Simulation summary

| Crystal | Symmetry | Method | Migration energy E_m of Cu_i along the easiest route [eV] |
|---|---|---|---|
| double perovskite LiBa2ReO6 | Fm-3m | r2SCAN (on a learned potential's structures, which DFT didn't relax again where its forces were small, with any size correction from that potential's own relaxations) | 1.356 |
| hexagonal CoO | - | r2SCAN+U (on a learned potential's structures, which DFT didn't relax again where its forces were small, with any size correction from that potential's own relaxations) | 0.51 |